## tetragonal TiPbO3 in P4mm, #99, substitutional vanadium on the Ti site, doped with 25% vanadium
r²SCAN+rVV10 results
remark: doubtful: it relaxed to a cell whose proportions differ from the given one's by over 8%
total spin magnetic moment of the cell: 1 Bohr magnetons
maximum spin magnetic moment on a single atom: 0.750 Bohr magnetons

## Ga3InP3Sb in P3m1, #156, (11-20) facet, 6.0 Å thick film
DFT-PBEsol results
E_vac − E_CBM: 4.57 eV

## Pt2ScLaGe2 in P-3m1, #164
DFT-PBEsol results
remark: without LO-TO splitting
ω_max(Γ): 239 cm^-1

## LuScV2O8 in I-4
hybrid DFT (HSE06) results
calculated band gap: 4.15 eV